Simulation summary

According to transition-state theory on r²SCAN+rVV10, the reaction [C4H12NSi]* + CoCp(CO)2 → [C4H12NSi]Co(C5H5)(CO)* + CO (CoCp(CO)2 = dicarbonyl(cyclopentadienyl)cobalt) at a full inhibitor layer of bis(dimethylamino)dimethylsilane (bound by SiMe2(NMe2)2 + H* → SiC4H12N* + C2H7N; 0.7 per nm²) on methylated amorphous SiO2 with 2.8 Si-CH3/nm² and 1.4 OH/nm² (model of SiOCH) (1.45 nm² cell, gas at 10 Pa) (remark: not checked against measurements; one patch of a glass that a learned potential made; the slab may have a lower form; with estimated vibrations) has a Arrhenius activation energy of the reaction from the adsorbed state (250 °C) of 1.69 eV, a log10 of the prefactor of the reaction from the adsorbed state in s⁻¹ (250 °C) of 12.3, a log10 of the rate constant of the reaction from the adsorbed state in s⁻¹ (250 °C) of -4.1, a log10 of the reverse rate constant in s⁻¹ (250 °C) of 12.1 and a log10 of the reaction probability per collision (250 °C) of -16.9. According to PBE0-D3(BJ)//ωB97X-D3(BJ), the gas-phase dissociative ionization e⁻ + n-C3F7OCH3 → n-C3F7 + OCH3⁺ (rearranged) + 2 e⁻ (parent molecule: heptafluoropropyl methyl ether) has a thermochemical threshold energy at 0 K of 11.35 eV. According to r²SCAN ΔSCF, an O atom (neighbours Ga at 2.01 Å (which has 5 O), In at 2.11 Å (5 O), In at 2.17 Å (6 O); 2.05 Å from the defect) at an O vacancy (charge +2; the missing O was bonded to 3 In and 1 Ga; nearest metals In at 2.0 Å, In at 2.2 Å, Ga at 2.8 Å, In at 2.8 Å and In at 3.5 Å) in amorphous InGaZnO4 quenched at 270 K/ps (remark: not checked against measurements; a learned potential made the glass; the structure isn't a minimum in HSE06; includes a lasting rearrangement of the glass; without the cell's charged background, about 0.2 eV higher per unit of positive charge) has a core-level O 1s binding-energy shift (relative to its element's mean in the defect-free film) of -0.13 eV. At the DFT-HSE06 level, the Σ3 (55-1)/(117)[1-10] asymmetric tilt grain boundary in diamond-cubic Ge (remark: from thin grains and few k-points, so it can be tenths of an eV off; the two grains' band edges are offset, which narrows the gap; may depend on the cell's size) shows a computed band gap of 0.54 eV, a highest occupied level relative to the bulk valence band maximum of -0.12 eV and a lowest empty level relative to the bulk conduction band minimum of -0.21 eV. At the LAK on r²SCAN geometries level, Ge-site P-doped Si3Ge (P-4m2, P/(P+Ge) = 6.25%, N_P = 7.5×10²⁰ cm⁻³) (ordered alloy, periodic array of neutral dopants, at the undoped r2SCAN lattice, no spin-orbit coupling) (remark: the same calculation in HSE06 missed its lab check) shows a computed change in the band gap (undoped host with as many electrons in jellium) of 0.003 eV. At the one-shot HSE06 on r²SCAN+rVV10 orbitals and geometries level, an unsupported 8-cation-layer (011) slab cleaved from ferroelectric o-Hf0.5Zr0.5O2 (Pca21) (polar axis c, Hf and Zr in alternate planes, in-plane lattice relaxed, with areas as cut, with 1 × (OH⁻ added on the positive face and H⁺ added on the negative face) per 37 Å² cell) (remark: not checked against measurements; sensitive to the arrangement of H; the k-mesh can miss a band edge) shows an ionisation energy (polarization's positive face) of 7.88 eV, an ionisation energy (polarization's negative face) of 6.88 eV, an electron affinity (polarization's positive face) of 2.43 eV, an electron affinity (polarization's negative face) of 1.43 eV and a computed band gap (counting any surface states) of 5.45 eV. According to CCSD(T)//PBE0-D3(BJ), the gas-phase reaction MoOF3 → MoF3 + O (remark: not checked against measurements) has a reaction enthalpy at 298 K of 579.2 kJ/mol. At the TASK level, oxygen vacancy near the a-HfO2/a-In3GaZn2O8 interface (4.3 Å into the amorphous HfO2 from interface 2, at a site bonded to 3 Hf) (remark: one site in one model; one charge is only metastable; a lower structure may be missing; the same calculation in HSE06 missed its lab check) shows a transition level above valence band of amorphous In3GaZn2O8 (+2/0) of 3.83 eV. According to scalar-relativistic MP2, the isolated neutral In–Pb diatomic system (lowest electronic state found, relative to the separate atoms) (remark: not checked against measurements; lacks spin-orbit coupling, which matters here) has an interaction energy (2 Å apart) of 3.596 eV, an interaction energy (2.2 Å apart) of 0.455 eV, an interaction energy (2.4 Å apart) of -1.122 eV and an interaction energy (2.6 Å apart) of -1.770 eV. At the DFT-PBEsol level, polar orthorhombic (Pca21) Hf0.5Zr0.5O2 with Ga on 9.38% of the cation sites and V on 9.38% of the cation sites (stress-free, one quasi-random Hf13Zr13Ga3V3O64 cell, single domain, axis 1 the long one and 3 along the polarization as counted from fluorite) (remark: not checked against measurements) shows an elastic constant C44 of 67 GPa, an elastic constant C55 of 39 GPa and an elastic constant C66 of 77 GPa. At the LAK + Boltzmann transport with a constant relaxation time level, monoclinic Nb2Se3 (space group P21/m) (r2SCAN structure, axes b < a < c) (remark: the same calculation in r2SCAN missed its lab check on Hall coefficients for a constant mean free path; a component's sign depends on the scattering that is assumed; so anisotropic that a polycrystal's value can lie far from the mean) shows an ordinary weak-field Hall coefficient at 295 K (negative if electron-like) (averaged over directions) of 4.13 ×10⁻¹⁰ m³/C. At the RPBE-D3//r²SCAN+rVV10 level, phenol adsorbed on bare anatase TiO2(101) (coverage 0.86 per nm², intact) shows an adsorption energy (negative if bound) of -1.00 eV. At the r²SCAN+rVV10 level, SrO-terminated tetragonal SrTiO3(001), hydroxylated with 3.3 two-Sr-bridging OH and 3.3 lattice OH per nm², with SiH4 adsorbed (coverage 0.83 per nm², intact) (remark: not checked against measurements; the real surface's reconstruction is left out; the surface is metastable, as it has a lower form) shows an adsorption energy (negative if bound) of -1.25 eV. According to HSE06 (relaxed in HSE06), an O vacancy in amorphous In-Ga-Zn oxide (In:Ga:Zn = 5:1:6) (remark: a learned potential made the glass; not checked against measurements; the RPA puts such levels lower in energy; leaves out sites that trap nothing; some of its traps are shallow in r2SCAN, and may ionise in a larger cell) has a standard deviation over sites of the transition level (+2/0) of 0.34 eV, a standard deviation over sites of the transition level (+2/0, after any downhill hop at each charge) of 0.35 eV and a standard deviation over sites of the transition level (+2/0, with both charges kept at one site) of 0.30 eV. At the PBE0-D3(BJ)/SMD//B3LYP-D4 level, the aqueous oxidation of the Si-Si bond of SiF-Si at a corner of a ten-atom cage cut from silicon and capped with H, as on a (111) face (a cluster model of silicon) by HO2⁻ (3 further explicit waters, etchant at 1 mol/L, multistep oxidation) (remark: this method missed its lab check; the change with temperature is unreliable) shows a log10 of the Eyring rate per bond in s⁻¹ (80 °C, 1 mol/L of etchant) of 3.9. According to BEEF-vdW on rescaled rev-vdW-DF2 geometries, inward N diffusion at Rh(111) (the most weakly bound atom of an adsorbed layer of 10.6 N atoms/nm² (6 per cell), with the others left on the surface, from its most stable site on the surface to that up to 2.15 Å deep) (remark: not checked against measurements; metastable, as a structure with two adatoms bonded lies lower; the saddle leads to a state with a displaced host atom) has an overall barrier (without zero-point energy) of 0.97 eV.